Computed values

formula  system  theory  remark  result
the reaction CCCCC* → CCC* + C2* on Ir(111)  -  harmonic transition-state theory on optB88-vdW//rev-vdW-DF2  the same calculation in rev-vdW-DF2 missed its lab check on barriers  log10 of the rate constant of the forward reaction in s⁻¹ at 200 °C -6.1; log10 of the rate constant of the forward reaction in s⁻¹ at 300 °C -2.9; log10 of the rate constant of the forward reaction in s⁻¹ at 400 °C -0.6; log10(k_rev/s⁻¹) at 300 °C, per site at unit coverages 2.3
the reaction Ti(CH3NCH2)* → Ti* + CH3NCH2* on Si-terminated TiSi(210) (axes b < c < a)  -  harmonic transition-state theory on optB88-vdW//rev-vdW-DF2  the same calculation in rev-vdW-DF2 missed its lab check on barriers  log10 of the rate constant of the forward reaction in s⁻¹ at 200 °C 0.2; log10 of the rate constant of the forward reaction in s⁻¹ at 300 °C 2.5; log10 of the rate constant of the forward reaction in s⁻¹ at 400 °C 4.1; log10(k_rev/s⁻¹) at 300 °C, per site at unit coverages 9.8
dissociation of adsorbed SiH₂CH₃ into adsorbed SiHCH₃ and adsorbed H on the Ru/Si-terminated (110) surface of CsCl-type RuSi  -  harmonic transition-state theory on r2SCAN+rVV10//rev-vdW-DF2  the same calculation in rev-vdW-DF2 missed its lab check on barriers  log10 of the rate constant of the forward reaction in s⁻¹ at 200 °C 8.5; log10 of the rate constant of the forward reaction in s⁻¹ at 300 °C 9.4; log10 of the rate constant of the forward reaction in s⁻¹ at 400 °C 10.0; log10(k_rev/s⁻¹) at 300 °C, per site at unit coverages 10.1
the reaction Si3H8* → SiH3SiH2SiH2* + H* on Si-terminated CoSi2(111) precovered with 16.1 Si per nm²  1.12 nm² cell  harmonic transition-state theory on r2SCAN+rVV10//rev-vdW-DF2  the same calculation in rev-vdW-DF2 missed its lab check on clean surfaces' barriers  log10 of the rate constant of the forward reaction in s⁻¹ at 200 °C 7.8; log10 of the rate constant of the forward reaction in s⁻¹ at 300 °C 8.6; log10 of the rate constant of the forward reaction in s⁻¹ at 400 °C 9.1; log10(k_rev/s⁻¹) at 300 °C, per site at unit coverages -0.8; log10 of the probability of reaction per surface impingement from the gas at 300 °C -4.0
*ZnCl₂ → *ZnCl + *Cl over Co(0001)  -  harmonic transition-state theory on rev-vdW-DF2  this method missed its lab check on barriers; the saddle is mainly another motion than the bond's breaking; further bonds break past the saddle  log10 of the rate constant of the forward reaction in s⁻¹ at 200 °C 12.1; log10 of the rate constant of the forward reaction in s⁻¹ at 300 °C 12.2; log10 of the rate constant of the forward reaction in s⁻¹ at 400 °C 12.2; log10(k_rev/s⁻¹) at 300 °C, per site at unit coverages 6.6; log10 of the probability of reaction per surface impingement from the gas at 300 °C 0.0
reaction Cu(acac)2* → Cu(acac)* + acac* on Al-terminated θ-CuAl2(001) precovered with 3.8 CH3 per nm²  1.83 nm² cell, acac: acetylacetonate  harmonic transition-state theory on optB88-vdW//rev-vdW-DF2  the same calculation in rev-vdW-DF2 missed its lab check on clean surfaces' barriers; the surface itself rearranges; it may split as it lands; the barrier may be far too high, as the path may not begin at the reactant's lowest pose; the layer rearranges into a higher form than its reference, and a lower one may exist; the search may have missed a lower arrangement of the layer; an earlier saddle may be higher; may be too fast, as any rise to the separated fragments isn't counted  log10 of the rate constant of the forward reaction in s⁻¹ at 200 °C 8.5; log10 of the rate constant of the forward reaction in s⁻¹ at 300 °C 9.3; log10 of the rate constant of the forward reaction in s⁻¹ at 400 °C 9.9
*CH₂CH → *C₂H₂ + *H over W(110)  -  harmonic transition-state theory on RPBE//rev-vdW-DF2  -  log10 of the rate constant of the forward reaction in s⁻¹ at 200 °C 12.1; log10 of the rate constant of the forward reaction in s⁻¹ at 300 °C 12.2; log10 of the rate constant of the forward reaction in s⁻¹ at 400 °C 12.3; log10(k_rev/s⁻¹) at 300 °C, per site at unit coverages 0.2
the reaction CH3C(CH)O* → CH3C(C)O* + H* on Mo(321)  -  harmonic transition-state theory on optB88-vdW//rev-vdW-DF2  the same calculation in rev-vdW-DF2 missed its lab check on barriers  log10 of the rate constant of the forward reaction in s⁻¹ at 200 °C 9.7; log10 of the rate constant of the forward reaction in s⁻¹ at 300 °C 10.3; log10 of the rate constant of the forward reaction in s⁻¹ at 400 °C 10.7; log10(k_rev/s⁻¹) at 300 °C, per site at unit coverages 3.6
splitting of surface-bound CH₃CH into surface-bound CH₃ and CH on the nitrogen-terminated (101̄1) face of the epsilon phase of TaN  -  harmonic transition-state theory on r2SCAN+rVV10//rev-vdW-DF2  the same calculation in rev-vdW-DF2 missed its lab check on barriers  log10 of the rate constant of the forward reaction in s⁻¹ at 200 °C 6.8; log10 of the rate constant of the forward reaction in s⁻¹ at 300 °C 7.9; log10 of the rate constant of the forward reaction in s⁻¹ at 400 °C 8.7; log10(k_rev/s⁻¹) at 300 °C, per site at unit coverages -0.2
hydrogen transfer from CH₃NCCH₂* to the Sc/Si-terminated ScSi(010) surface (c < a < b axis convention) to give CH₃NCCH* and H*  -  harmonic transition-state theory on r2SCAN+rVV10//rev-vdW-DF2  the same calculation in rev-vdW-DF2 missed its lab check on barriers  log10 of the rate constant of the forward reaction in s⁻¹ at 200 °C 5.1; log10 of the rate constant of the forward reaction in s⁻¹ at 300 °C 6.6; log10 of the rate constant of the forward reaction in s⁻¹ at 400 °C 7.6; log10(k_rev/s⁻¹) at 300 °C, per site at unit coverages 3.9; log10 of the probability of reaction per surface impingement from the gas at 300 °C 0.0
CH₄_ad → CH₃_ad + H_ad on δ-Ni₂Si (100) (Ni-terminated, axes b < a < c)  -  harmonic transition-state theory on rev-vdW-DF2  this method missed its lab check on barriers  log10 of the rate constant of the forward reaction in s⁻¹ at 200 °C 4.4; log10 of the rate constant of the forward reaction in s⁻¹ at 300 °C 5.8; log10 of the rate constant of the forward reaction in s⁻¹ at 400 °C 6.7; log10(k_rev/s⁻¹) at 300 °C, per site at unit coverages 9.1; log10 of the probability of reaction per surface impingement from the gas at 300 °C -5.8
*HN(CH₃)₂ → *N(CH₃)₂ + *H over Rh(111)  -  harmonic transition-state theory on RPBE//rev-vdW-DF2  -  log10 of the rate constant of the forward reaction in s⁻¹ at 200 °C 2.4; log10 of the rate constant of the forward reaction in s⁻¹ at 300 °C 4.3; log10 of the rate constant of the forward reaction in s⁻¹ at 400 °C 5.8; log10(k_rev/s⁻¹) at 300 °C, per site at unit coverages 6.4; log10 of the probability of reaction per surface impingement from the gas at 300 °C -9.7